Computed values

At the DFT (PBE) level, Cu2MgO4 in I41/amd shows a ΔH_f of -1.08 eV atom⁻¹.
At the MACE-MPA-0 (machine-learned potential) level, GaAuSc2Ge2 in Pmm2 shows a Voigt–Reuss–Hill shear modulus of 28.58 GPa, a VRH-averaged elastic modulus E of 77.47 GPa, an isotropic Poisson ratio (VRH) of 0.355, a longitudinal sound speed in the polycrystalline material of 4.136 km s⁻¹, a S-wave velocity of the polycrystalline material of 1.960 km s⁻¹ and a θ_D^el of 247.5 K.
At the LAK level, LiYAuP2 in Pmmm shows a theoretical bandgap energy of 0.00 eV.
At the DFT (PBE) level, CaF2-type Ga2Pt shows an electronic density of states near the Fermi level (within about 0.2 eV) of 0.417 states/eV per atom and a mean Fermi velocity ⟨v_F⟩ of 9.912 10⁵ m/s.
At the MACE-MPA-0 (machine-learned potential) level, NiAs-type BaO in P63/mmc shows a cell volume per atom of 21.6 Å3/atom.
At the LDA (VWN) level, PdCo2Mn in P4mm shows a net spin moment of 1.81 μB per atom.
At the GW (G₀W₀@PBE) level, BN in Fmm2 shows a theoretical bandgap energy of 4.92 eV. In the lab, BN (phase not stated) shows a band gap of 6.4 eV (300 K, indirect).
At the DFT (PBE) level, a freestanding sheet of Sb2Se2Te (+3% biaxial strain in its plane) (remark: doubtful) shows an E_vac − E_CBM of 5.28 eV.